Al4N3P in Cmc21, C substituting for N (site 1 of 2), 1 in 18 | DD-r²SCANH | theoretical energy of the lowest unoccupied state relative to the highest occupied state 1.615 eV | total spin moment per cell 1 μB | largest local magnetic moment (spin contribution) 0.404 μB